DFT results

alpha-quartz SiO2 (P3221), vacancy of O next to a vacancy of O, charge -1, spin 1/2, about C2 symmetry, nucleus: O with 2 Si at 1.61 to 1.67 Å, 3.61 Å from the atom with the most spin, mean of 2 alike by HSE06 -> principal ¹⁷O hyperfine value (smallest in size) -5.17 MHz, principal ¹⁷O hyperfine value (middle in size) -5.26 MHz, principal ¹⁷O hyperfine value (largest in size) -7.93 MHz, core-polarization part of the isotropic ¹⁷O hyperfine coupling 0.36 MHz
hafnium oxide (Pca21), Si substituting for Hf, charge -1, spin 1/2, about C1 symmetry, nucleus: O with 3 Hf at 2.08 to 2.14 Å, 2.6 Å from the atom with the most spin by HSE06 (remark: the electron may be partly the host's own) -> principal ¹⁷O hyperfine value (smallest in size) -44.3 MHz, principal ¹⁷O hyperfine value (middle in size) -44.3 MHz, principal ¹⁷O hyperfine value (largest in size) -59.5 MHz, core-polarization part of the isotropic ¹⁷O hyperfine coupling 3.25 MHz